formula & space group & method & average electron effective mass [m₀] \\
\hline
zinc-blende boron monoarsenide & - & r²SCAN & 0.29 \\
hexagonal ordered Mo$_{0.75}$W$_{0.25}$O$_{2}$ & P-6m2 & PBE+D3(BJ) & 0.65 \\
monoclinic Cd$_{4}$Mg$_{3}$ZnSe$_{3}$Te$_{5}$ & Pm & r²SCAN & 0.14 \\
MgCdZn2O4 & Cm & PBE+D3(BJ) & 0.18 \\